Calculated properties

LAK run on Ca2AsCl (No. 156), sulfur-for-chlorine substitution, substituted fraction x = 1/9 (remark: doubtful: it includes the strain energy of another functional's geometry) finished: substitutional energy = 1.72 eV
PBEsol run on NaTh3 (Pm-3m), Zr substituting for Na, 1 in 8 (remark: doubtful) finished: substitutional energy = -1.32 eV
PBE run on TlIn (R-3m), Pb substituting for In, 1 in 16 finished: substitutional energy = -0.08 eV
PBE run on hafnium titanium nitride (Hf3Ti2N5) (No. 12), oxygen-for-nitrogen substitution (site 1 of 3), substituted fraction x = 1/15 finished: substitutional energy = -1.34 eV